Computed values

formula; case; theory; remark; result
hydroxylated anatase TiO2(001) slab with 4.7 terminally bound OH per nm² of surface; "surface Ti atom (bonded to 6 O; 1.5 Å below the adsorbate-free surface's top heavy atom) beside the adsorbed product of the step O-H* + MoO2Cl2 → O-MoO2Cl* + HCl, coverage 0.78 per nm²"; PBEsol ΔSCF on r2SCAN+rVV10 geometries; "its lab check passed, but had no case like this; the real surface's full reconstruction is left out; the product may have lower forms; less sure for a transition metal in a compound"; core-level Ti 2p3/2 binding-energy shift (relative to the substrate's own line) -0.01 eV
clean (100)-oriented TiN surface; "surface Ti atom (bonded to H and 5 N; 0.1 Å above the adsorbate-free surface's top heavy atom) beside the adsorbed product of the step SiH4 → SiH3* + H*, coverage 0.86 per nm²"; r2SCAN ΔSCF on r2SCAN+rVV10 geometries; "its lab check passed, but had no case like this; the program warned about the relaxation's electronic state; the product may have lower forms"; "core-level Ti 2p3/2 binding-energy shift (relative to the substrate's own line) 0.28 eV; initial-state part of the Ti 2p3/2 shift (relative to the substrate's own line) 0.19 eV; final-state (screening) part of the Ti 2p3/2 shift (relative to the substrate's own line) 0.09 eV"
bare C54-phase TiSi2(001); "surface Ti atom (bonded to H and 8 Si, and to Si of the adsorbate; 0.1 Å above the adsorbate-free surface's top heavy atom) beside intact adsorbed SiH3(NiPr2), coverage 0.64 per nm²"; PBEsol ΔSCF on r2SCAN+rVV10 geometries; "its lab check passed, but had no case like this; the thin slab distorts; the surface is metastable, as it has a lower form; a bond of the surface opens"; core-level Ti 2p3/2 binding-energy shift (relative to the substrate's own line) 0.44 eV